Crystal  Space group  Case  Theory  Result
tetragonal perovskite KNbO3  -  ε_[100] = +2%, uniaxial  PET-OMat-S (machine-learned potential)  strain energy 4.104 meV atom⁻¹; uniaxial stress σ (positive in tension) 4.983 GPa
K3NaCr2O8  P-3m1  +3% uniaxial strain along [0001]  DFT (PBEsol)  strain energy 2.376 meV atom⁻¹; uniaxial stress σ (positive in tension) 1.701 GPa
CuCl2  -  atomically thin sheet, uniaxial strain of +3% in the sheet plane, transverse to the shortest primitive vector, no Poisson relaxation  SevenNet-0 (machine-learned potential)  strain energy 0.732 meV atom⁻¹; uniaxial membrane stress (negative in compression) 0.192 N/m
MoCrNi2  P4/mmm  +2.4% biaxial strain in the (001) plane  PET-MAD-S 1.6 (machine-learned potential)  strain energy 14.67 meV atom⁻¹; ⟨σ_∥⟩ (tension positive) 7.345 GPa